Formula  System  Method  Remark  Result
S substituting for Co at the coincidence interface of B20 CoSi(001) with two sheets of graphene  one solute atom per 0.77 nm², matched at 4:15 surface cells, rotated by 15°, graphene strained by 0.8% and -3%  r2SCAN+rVV10  not checked against measurements; an idealized interface, with no sites tried inside the graphene; may not be fully relaxed; the host has moments that may be an artifact; the interface was relaxed in a higher electronic state; a lower, rearranged form isn't counted  ΔEFS of a substitutional solute, bulk CoSi site to CoSi fracture surface (negative if bound) -5.49 eV
Si substituting for Co at the coincidence interface of B20 CoSi(001) with TiN(001)  one antisite atom per 0.77 nm², matched at 4:9 surface cells, rotated by 0°, TiN strained by -2.4% and -2.4%  r²SCAN  not checked against measurements; an idealized interface, with no sites tried inside the TiN; the host has moments that may be an artifact; the interface was relaxed in a higher electronic state  free-surface segregation energy from a substitutional site in bulk CoSi (negative if bound) (antisite atom on the TiN fracture surface) -1.38 eV
S substituting for Co at the coincidence interface of B20 CoSi(001) with Ta-terminated WC-type TaN(0001)  one solute atom per 1.54 nm², matched at 8:21 surface cells, rotated by 0°, TaN strained by -0.5% and -1.5%  r²SCAN  not checked against measurements; an idealized interface, with no sites tried inside the TaN; the host has moments that may be an artifact; the interface was relaxed in a higher electronic state; a lower, rearranged form on a fracture surface isn't counted; the conductor would break within itself first  ΔEFS of a substitutional solute, bulk CoSi site to CoSi fracture surface (negative if bound) -5.64 eV
Si substituting for Co at the coincidence interface of B20 CoSi(001) with Ti(0001)  one antisite atom per 1.15 nm², matched at 6:15 surface cells, rotated by 0°, Ti strained by 3.4% and -0.5%  r²SCAN  not checked against measurements; an idealized interface, with no sites tried inside the Ti; the partner has distorted; a lower, rearranged form isn't counted; may not be fully relaxed; the host has moments that may be an artifact; the interface was relaxed in a higher electronic state; the conductor would break within itself first  free-surface segregation energy of an antisite atom from a substitutional site in bulk CoSi to the CoSi fracture surface (negative if bound) -2.49 eV